DFT (PBE) gives the (0001) surface of TaSi [P63/mmc] (14.8 Å film) a work function of 4.9 eV.